Calculated properties

Formula, Symmetry, System, Theory, Remark, Result
c-BN, -, "cobalt-for-boron substitution (Co_B), charge state 0, 2 unpaired spins, defect concentration 1e20 cm⁻³", PBEsol (partly with r²SCAN force constants) + T-matrix and Boltzmann transport, "the same calculation in r2SCAN missed its lab check; leaves out scattering by the defect's spin or reorientation; rough, as its electronic state depends on the k-points; the force constants are rough; sensitive to a small gap between the defect's levels", lattice thermal conductivity κL at 200 K 471 W m-1 K-1; lattice thermal conductivity κL at 400 K 282 W m-1 K-1; lattice thermal conductivity κL at 600 K 244 W m-1 K-1
reaction ZrCpCl2* → ZrCl2* + (Cp)* on Al-terminated D023-ZrAl3(110), -, -, harmonic transition-state theory on r²SCAN+rVV10//rev-vdW-DF2, "the same calculation in rev-vdW-DF2 missed its lab check on barriers; only an estimate, as no saddle converged", "log10 of the rate constant of the forward reaction in s⁻¹ at 200 °C -5.1; log10 of the rate constant of the forward reaction in s⁻¹ at 300 °C -1.7; log10 of the rate constant of the forward reaction in s⁻¹ at 400 °C 0.6; common logarithm of the rate constant of the back reaction in s⁻¹ per site, at 300 °C and unit coverages 4.6"
monoclinic ZrO2, P21/c, "Ge on Zr's site next to a vacancy of O, charge -1, spin 1/2, on the O site with 3 Zr at a mean 2.09 Å, about C1 symmetry, nucleus: O with 3 Zr at 2.07 to 2.13 Å, 2.69 Å from the atom with the most spin", r²SCAN on HSE06 geometries, in a test radical the isotropic part was over 25% off the all-electron value, ¹⁷O Fermi contact term -28.0 MHz; anisotropic ¹⁷O hyperfine coupling constant b (A∥ = a + 2b) -3.63 MHz
amorphous In-Zn mixed oxide with a molar In-to-Zn ratio of 1:1, -, "O atom (bonded to 3 In; 3.49 Å from the defect) at an O vacancy holding one H (charge +1; as H on metal; the missing O was bonded to 3 In and 1 Zn; nearest metals Zn at 1.8 Å, In at 2.2 Å, In at 2.3 Å, In at 2.8 Å and In at 2.9 Å)", r²SCAN, such values missed their lab check; a learned potential made the glass, C_Q (e²qQ/h) of ¹⁷O 5.69 MHz; EFG asymmetry parameter η 0.47
baddeleyite-type HfO2, -, "tungsten–silicon defect pair (W_Hf–Si_Hf), μ_tot(q = +1) = 1 μB, μ_tot(q = 0) = 2 μB, q = 0 in a metastable atomic configuration", HISS, the host also self-traps holes; such values missed their lab check, "vertical photoluminescence energy for hole capture at charge 0 3.39 eV; vertical optical ionization energy, hole to the valence band, initial charge state +1 5.53 eV"
GaAs (110) bearing one OH on every topmost Ga atom and one H on every topmost As atom, -, "recoil ejection of Ga(OH) from the surface, T = 0 K, supercell area 1.35 nm², outward normal recoil of the whole Ga(OH) species, with its Ga atom 1.94 Å deeper than the topmost atom and 3 Ga–As bonds to the surface", r²SCAN, not checked against measurements, rigid separation energy of neutral Ga(OH) from the surface (no atoms relaxed) 4.28 eV
alpha-Al2O3, R-3c, "Mg on Al's site next to Y on Al's site, charge +1, spin 1, about C1 symmetry, nucleus: O with 2 Al at 1.91 to 1.93 Å, 1 Mg at 2.00 Å, 1 Y at 2.12 Å and 1 O at 2.16 Å, 2.62 Å from the atom with the most spin", DD-PBE0 on HSE06 geometries, -, ¹⁷O Fermi contact term -39.5 MHz; anisotropic ¹⁷O hyperfine coupling constant b (A∥ = a + 2b) -25.2 MHz; CQ(¹⁷O) -4.84 MHz; spin density integrated over the atom's Voronoi cell 0.304 electrons
SiO2 on Si(110), -, "Si dangling bond (backed by three Si, a centre of the Pb family) with added Cl near the interface, 0.8 Å into the Si from interface 2", r²SCAN, "one site in one model; the site was built around H, so may be tight; a lower structure may be missing; not checked against measurements", "E(products) − E(reactants) for passivation by atom exchange with molecular Cl2, with εF at silicon midgap -1.75 eV; E(products) − E(reactants) for passivation by HCl yielding 1/2 H2, with εF at silicon midgap -0.78 eV"
"Si(100)-(2×1), with one H on each dimer atom", -, "band of the antisymmetric Si-C stretch of CH3 bonded to Si (mixed with the rock of CH3 bonded to Si; one mode per cell) at the reacting site after the step Si-H* + SiMe3Cl → Si-SiMe3* + HCl, 1.2 nm² cell", rev-vdW-DF2, the product may have lower forms, average length of the bonds undergoing the stretching vibration 1.886 Å
the reaction TaI5* → TaI4* + I* on Al-terminated Al3Ta(110) precovered with 7.2 CH3 per nm², -, 1.4 nm² cell, harmonic transition-state theory on RPBE//rev-vdW-DF2, "the layer has a lower arrangement that the search missed; the layer rearranges into a higher form than its reference, and a lower one may exist; any barrier to entering the layer is left out; only an estimate, as no saddle converged; may be too fast, as any rise to the separated fragments isn't counted", "log10 γ (reaction probability per gas-phase collision with the surface, no blocking by the layer, 300 °C) -14.5"
"reaction PtF6(g) + 3/2 CH3OH(g) → Pt(s) + 3/2 CO(g) + 6 HF(g), per Pt atom deposited", -, -, ωB97M(2) with measured sublimation enthalpies, the same calculation in ωB97M-V missed its lab check, ΔH_298K for the reaction -9.30 eV
α-cristobalite SiO2(101) slab terminated by 4.9 single Si–OH groups per nm² of surface, -, "etch step (*O)3Si(CH3) + Cl(g) → (*O)3Si(CH2•) + HCl(g) (Cl• taking H), 1.63 nm² surface cell", RPBE//r²SCAN+rVV10, r2SCAN+rVV10 missed its lab check on barriers; semilocal DFT tends to lower or remove radicals' barriers; the product is barely a minimum, "backward activation energy Ea,b (adsorbed products as reference) 0.02 eV"
aqueous acid–base equilibrium [MoO2(C2H3O2)(C2H4O2)(OH)(H2O)] ⇌ [MoO3(C2H3O2)(C2H4O2)]⁻ + H⁺ + H2O, -, "ligand, in any protonation state: acetate", PBE0-D3(BJ)/SMD//B3LYP-D4 with no outer waters and a literature proton hydration energy, the same calculation in ωB97M-V/SMD missed its lab check; the method's mean absolute error on like measurements is 4.1 log units, pKa (25 °C) -1.2
Ga vacancy near the Al2O3/As-terminated In0.5Ga0.5As(001) interface, -, "5.4 Å into the In0.5Ga0.5As from interface 1, the upper As-terminated (001) face of In0.5Ga0.5As against Al2O3, site bonded to 4 As", HSE, one site in one model; one charge is only metastable; the defect moves or rebonds away from this site; this method missed its lab check, Fermi level above the amorphous Al2O3 VBM at which charge states +2 and +1 have equal formation energy 3.75 eV; trap level (+2/+1) below EC of a-Al2O3 1.69 eV; (+1/-3) charge transition level above the VBM of In0.5Ga0.5As 0.58 eV; trap level (+1/-3) below EC of In0.5Ga0.5As -0.06 eV; Fermi level above the amorphous Al2O3 VBM at which charge states +1 and -3 have equal formation energy 4.65 eV; trap level (+1/-3) below EC of a-Al2O3 0.79 eV
HfZrO4, Pc, "La on Hf's site next to Si on Hf's site, polar orthorhombic phase, Hf and Zr in alternate (001) planes, charge 0, spin 1/2, about C1 symmetry, nucleus: Zr with 7 O at 2.06 to 2.33 Å, 2.17 Å from the atom with the most spin", PBEsol on HSE06 geometries, "a lower, rearranged state exists; the isotropic part lacks core polarization", ⁹¹Zr anisotropic hyperfine coupling constant b (A∥ = a + 2b) -2.95 MHz
reaction Co(cyclo[C(CHCH3)CHCHCHCH])* → Co* + cyclo[C(CHCH3)CHCHCHCH]* on Co/Si-terminated CoSi2(110), -, -, harmonic transition-state theory on rev-vdW-DF2, this method missed its lab check on barriers, "common logarithm of the rate constant of the back reaction in s⁻¹ per site, at 300 °C and unit coverages 5.0"
oxidative attack of aqueous ClO⁻ on the Si–H bond of SiH3-H, -, "extra explicit H2O: 3, etchant: 1 mol/L, reaction type: multistep oxidation", DLPNO-CCSD(T)/CBS//B3LYP-D4 plus ωB97M-V/SMD solvation, "this method missed its lab check; no saddle was found, so a constrained structure stands in for it", Gibbs free energy change at 25 °C from the separated reactants to transition state 1 (Si-O bond-forming step) 59.9 kJ mol⁻¹
individual Pb atom on the (110) surface of Mo, -, -, r²SCAN+rVV10, this method missed its lab check on barriers, adatom migration barrier for hopping in the most favourable direction 0.312 eV
an extra Ag atom in organosilicate glass (SiCOH) with CH2 as a quarter of its bridges, -, "charge +1, Fermi level at mid-gap, mean over cells' lowest sites", r²SCAN+rVV10 on r²SCAN geometries, not checked against measurements; the glass is a bond-switching model, dissolution energy relative to bulk Ag 2.12 eV; formation energy with μ_Ag set to the energy of an isolated Ag atom -1.05 eV
amorphous 3:1:1 indium-gallium-zinc oxide, -, "In atom (bonded to 5 O; 3.90 Å from the defect) at interstitial H (charge -1; as H on metal; nearest metals Zn at 1.6 Å, In at 1.9 Å, In at 3.0 Å, In at 3.4 Å and In at 3.5 Å)", LAK on r²SCAN geometries, "such values missed their lab check, which had only other elements; a learned potential made the glass; usually not the lowest form at this charge", nuclear quadrupole interaction constant C_Q(¹¹⁵In) 194 MHz
"InAlP2:Sn (P-4m2, [Sn] = 6.8×10²⁰ cm⁻³, 6.25% of In sites)", -, "atomically ordered alloy, neutral dopants on a regular lattice, r2SCAN cell of the dopant-free crystal, SOC off", TASK on r²SCAN geometries, not checked against measurements; its carriers are neither clearly free nor bound, calculated average minority-spin in-gap impurity band energy relative to the VBM 2.48 eV; calculated minimum energy E_min of the impurity-derived minority-spin gap states (vs. VBM) 2.15 eV; calculated minority-spin in-gap impurity band maximum above the valence band edge 2.59 eV; occupation of the minority-spin impurity band in the band gap 9 %; Sn site-projected character of the minority-spin impurity band (IB) within the bandgap 24 %; total projected weight on Sn's neighbors of the in-gap impurity states in the minority spin channel 36 %
"Re adatom on freestanding h-BN (monolayer) with a four-atom pore, made by removing one N and its three neighbours, with each of the 6 rim atoms capped by a single H", -, -, rev-vdW-DF2 on r²SCAN+rVV10 geometries, the same calculation in r2SCAN+rVV10 missed its lab check, "energy of the transition state for crossing the sheet, with the free atom as zero 0.93 eV; relative energy of the pass-through transition state (zero: adatom on pristine sheet) 1.12 eV"
the aqueous oxidation of the Si-H bond of Si(SiH3)2F-H (a cluster model of silicon) by H2O2 with F⁻, -, "3 further explicit waters, etchant at 1 mol/L, its parts already together, multistep oxidation", ωB97M-V/SMD//B3LYP-D4, "this method missed its lab check; no saddle was found, so a constrained structure stands in for it", electronic energy change from the isolated reactants to the first TS (silicon–oxygen bond formation and hydrogen transfer) -12.5 kJ mol⁻¹
amorphous In-Zn mixed oxide with a molar In-to-Zn ratio of 1:5, -, "O atom (bonded to 2 In and 2 Zn at 2.07 to 2.40 Å), sample 5, generated by quenching, no defect introduced", LAK on r²SCAN geometries, such values missed their lab check; a learned potential made the glass, C_Q (e²qQ/h) of ¹⁷O 4.02 MHz
Si2Zr, Cmcm, "palladium diffusing by the vacancy mechanism, on Zr's site, paired with a Zr vacancy, axes c < a < b", optB86b-vdW on r²SCAN geometries, not checked against measurements; activation energies built on it missed their lab check, "migration energy along [100] 3.41 eV; upper bound on the migration barrier within the (010) plane 3.71 eV; E_saddle,max (solute hops) − E_min (solute–vacancy pair) 3.41 eV"
hydrogen interstitial near the heterointerface of an amorphous HfO2 film on amorphous In2O3, -, "depth of 3.2 Å in amorphous In2O3 from interface 1, 1 O neighbor(s) in charge state +1, 1 In neighbor(s) in charge state -1", HISS, one site in one model; one charge is only metastable; includes a wider rearrangement of the stack; the same calculation in HSE06 missed its lab check, Fermi level above the amorphous In2O3 VBM at which charge states +1 and 0 have equal formation energy 7.38 eV
amorphous Ga-Zn oxide (Ga:Zn = 1:2), -, "O atom (bonded to 1 Ga and 2 Zn; 2.67 Å from the defect) at interstitial H (charge -1; as H on metal; nearest metals Zn at 1.6 Å, Zn at 1.7 Å, Ga at 2.5 Å, Zn at 2.9 Å and Zn at 2.9 Å)", HSE06 on r²SCAN geometries, such values missed their lab check; a learned potential made the glass; usually not the lowest form at this charge; includes a lasting rearrangement of the glass, C_Q (e²qQ/h) of ¹⁷O 5.22 MHz
MgZnSe2, P-4m2, "W on Zn's site, an ordered alloy", DD-RSH-CAM, -, "ZPL position for electron capture by a center of charge +2 2.15 eV; relaxation energy E_rel (electron capture, initial charge +2) 0.51 eV; mean phonon energy ħω for electron capture at q = +2 28 meV; lower bound on the HR factor for electron capture at charge +2 18.4; classical activation energy for non-radiative electron capture by a centre of charge +2 1.33 eV; luminescence band maximum for radiative capture of an electron by the defect with charge +2 1.64 eV"
H3O⁺-mediated Si–Ge bond hydrolysis in SiH2(OH)–GeH3 (SiGe cluster model) in aqueous solution, -, "3 extra explicit H2O, [etchant] = 1 M, direct route, no adduct", DLPNO-CCSD(T)/CBS//B3LYP-D4 plus ωB97M-V/SMD solvation, "this method missed its lab check; in ωB97M-V/SMD it lies below a neighboring minimum, so is no barrier from that side; probably too high, as the hydronium must stay beside the bond", "ΔG(TS2, 2 H transfers) vs. separated reactants at 25 °C 118.7 kJ mol⁻¹"
nitrogen vacancy near the interface of (0001)-oriented Al0.25Ga0.75N with Al2O3, -, "Al0.25Ga0.75N (000-1) N-face against Al2O3, interface 2, 6.1 Å into Al0.25Ga0.75N, site bonded to 4 Ga", r²SCAN, one site in one model; not converged with the cell's size; the same calculation in HSE06 missed its lab check, (+3/+1) charge transition level above the VBM of Al0.25Ga0.75N 0.41 eV
thermal Ni(dmap)2/HCOOH ALD process for Ni on Ni(111), -, "doses: 10 Pa for 2 s then 100 Pa for 10 s, with 5 s purges, dmap: 1-dimethylamino-2-propoxide", a mean-field microkinetic model on optB88-vdW//rev-vdW-DF2 (worse than guessing on published processes), "this model missed its lab check; the model has no sink for the precursor's carbon, so any that stays limits growth; self-limited growth", net Ni gain per ALD cycle at a substrate temperature of 300 °C 26 atoms/nm²
CoCl2* dissociation to CoCl* and Cl* on the Al/Co-terminated CoAl(110) surface at a preadsorbed CH3 coverage of 6.6 nm⁻², -, surface cell area 0.91 nm², optB88-vdW//rev-vdW-DF2, "this method puts whole depositions too far uphill; the layer rearranges into a higher form than its reference, and a lower one may exist", "reaction energy E_rxn, non-interacting separate adsorbates -0.15 eV"